HSE06 gives the yttrium–silicon complex (Y<sub>Hf</sub>–Si<sub>Hf</sub>) in m-hafnium dioxide (remark: shallow levels aren't counted) a highest thermodynamically stable charge state of 2 e. HSE06 predicts that the sulfur–oxygen complex (S<sub>N</sub>–O<sub>N</sub>) in zinc-blende boron nitride (remark: shallow levels aren't counted) has a highest thermodynamically stable charge state of 2 e and a lowest charge at which the defect is stable of 0 e.